Calculated properties

According to r²SCAN+rVV10, monoclinic P21/c Hf0.5Zr0.5O2 doped with 6.25% Ce on the cation sites (clamped to the polar phase's (001) plane at +3% biaxial strain, in its own lowest orientation, one quasi-random Hf15Zr15Ce2O64 cell) has a density of 7.760 g/cm³ and an effective polar phonon frequency of 331 cm-1.

According to r²SCAN+rVV10, tetragonal (P42/nmc) Hf0.5Zr0.5O2 with Y on 3.12% of the cation sites, Sc on 3.12% of the cation sites and compensating vacancies on 1.56% of the O sites (stress-free, one quasi-random Hf15Zr15YScO63 cell) has a density of 8.091 g/cm³ and an effective polar phonon frequency of 192 cm-1.

According to r²SCAN+rVV10, polar orthorhombic (Pca21) Hf0.5Zr0.5O2 with Cr on 6.25% of the cation sites and compensating vacancies on 1.56% of the O sites (stress-free, one quasi-random Hf15Zr15Cr2O63 cell) has a density of 8.042 g/cm³ and an effective polar phonon frequency of 312 cm-1.

According to r²SCAN+rVV10, monoclinic (P21/c) ZrO2 with Ba on 3.12% of the cation sites and compensating vacancies on 1.56% of the O sites (clamped to the polar phase's (001) plane at +3% biaxial strain, in its own lowest orientation, one quasi-random Zr31BaO63 cell) has a density of 5.739 g/cm³ and an effective polar phonon frequency of 333 cm-1.

According to r²SCAN+rVV10, monoclinic (P21/c) ZrO2 with Be on 9.38% of the cation sites and compensating vacancies on 4.69% of the O sites (stress-free, one quasi-random Zr29Be3O61 cell) has a density of 5.416 g/cm³ and an effective polar phonon frequency of 356 cm-1.

According to DFT (PBEsol), randomly placed Cl atoms on Rh sites in RhAl [Pm-3m] (6.1 per 100 lattice sites, or 12% of the Rh sites) (remark: many defects may have changed form on relaxing) has a density of 7.36 g/cm³ and a volume change from the perfect crystal with as many sites (uncertain by 0.5 points or more) of 4.6 %.

According to r²SCAN+rVV10, wurtzite GaN doped with 41.7% Sc on the cation sites, with the dopants aligned in continuous columns along the c axis (stress-free, Ga28Sc20N48 cell) has a density of 4.899 g/cm³, an effective polar phonon frequency (perpendicular to c) of 538 cm-1 and an effective polar phonon frequency (along c) of 458 cm-1.

According to r²SCAN+rVV10, monoclinic P21/c Hf0.5Zr0.5O2 doped with 6.25% C on the cation sites (stress-free, one quasi-random Hf15Zr15C2O64 cell) has a density of 7.604 g/cm³ and an effective polar phonon frequency of 359 cm-1.

According to r²SCAN+rVV10, Be-doped m-HfO2 (P21/c), 3.12 cat% Be, with 1.56% compensating O vacancies (clamped to the polar phase's (111) plane at +2% biaxial strain, in its own lowest orientation, one quasi-random Hf31BeO63 cell) has a density of 10.259 g/cm³ and an effective polar phonon frequency of 336 cm-1.

According to r²SCAN+rVV10, the P21/c monoclinic phase of ZrO2 with N dopants at 3.12% of anion sites and charge-neutralizing O vacancies at 1.56% of sites (clamped to the polar phase's (001) plane at +2% biaxial strain, in its own lowest orientation, Zr32O61N2 cell) has a density of 5.767 g/cm³ and an effective polar phonon frequency of 351 cm-1.

At the r²SCAN+rVV10 level, monoclinic (P21/c) ZrO2 with Ce on 12.5% of the cation sites (clamped to the polar phase's (001) plane at -2% biaxial strain, in its own lowest orientation, one quasi-random Zr28Ce4O64 cell) (remark: the monoclinic phase is strongly distorted) shows a density of 6.107 g/cm³ and an effective polar phonon frequency of 330 cm-1.

According to r²SCAN+rVV10, HfO2, polar orthorhombic Pca21 structure, O sublattice 3.12% vacant with no charge compensation ((111) film at -2% biaxial strain, Hf32O62 cell) has a density of 10.827 g/cm³ and an effective polar phonon frequency of 329 cm-1.

At the r²SCAN+rVV10 level, m-Hf0.5Zr0.5O2 (space group P21/c) with uncompensated oxygen vacancies at 3.12% of oxygen sites (stress-free, one quasi-random Hf16Zr16O62 cell) shows a density of 7.990 g/cm³ and an effective polar phonon frequency of 351 cm-1.

According to r²SCAN+rVV10, w-ZnO:Mg with Mg at 66.7% of cation sites ((0001) film at 0% biaxial strain, one quasi-random Mg32Zn16O48 cell) has a density of 3.825 g/cm³, an effective polar phonon frequency (perpendicular to c) of 486 cm-1 and an effective polar phonon frequency (along c) of 431 cm-1.

According to r²SCAN+rVV10, w-ZnO:Mg with Mg at 50% of cation sites ((0001) film at -3% biaxial strain, one quasi-random Zn24Mg24O48 cell) has a density of 4.443 g/cm³, an effective polar phonon frequency (perpendicular to c) of 482 cm-1 and an effective polar phonon frequency (along c) of 466 cm-1.

According to r²SCAN+rVV10, Sc-doped, O-deficient tetragonal Hf0.5Zr0.5O2 (P42/nmc) with Sc on 6.25% of cation sites and compensating vacancies on 1.56% of O sites (clamped to the polar phase's (111) plane at +1% biaxial strain, in its own lowest orientation, one quasi-random Hf15Zr15Sc2O63 cell) (remark: the tetragonal cell is distorted, and is tetragonal only on average) has a density of 7.972 g/cm³ and an effective polar phonon frequency of 219 cm-1.